First-principles data

orthorhombic Ba2CuCr2P4 [Ibam, orthorhombic] / PBE / net moment 0.00 μB/atom
Sr3TiFeO6 [R-3c] / PBE+U / net moment 0.00 μB/atom
orthorhombic Fe2IrNi3B6 [Amm2, orthorhombic] / r2SCAN / net moment 0.30 μB/atom
Ni (nickel), 3 GPa / r2SCAN / net moment 0.72 μB/atom; vs measured: Ni (fcc, Fm-3m) at ambient pressure: saturation moment per atom = 0.62 μB
monoclinic Na2NiTiO4 [P2/m, monoclinic], +1.5% biaxial strain in (100), no Poisson relaxation / RPBE+U / net moment 0.25 μB/atom
hexagonal Ru5Co [P-6m2, hexagonal] / optB88-vdW / net moment 0.19 μB/atom
B2 iron rhodium [Pm-3m, cubic] / optB88-vdW / net moment 2.09 μB/atom; vs measured: saturation moment per atom = 1.85 μB (CsCl-type, polycrystal, 52.0 at.% Rh; high-temperature ferromagnetic phase, extrapolated to 0 K, magnetization)
MnHg2Ga2 [Fmmm], on the lattice of MnHg2Sn2 / PBE / net moment 0.28 μB/atom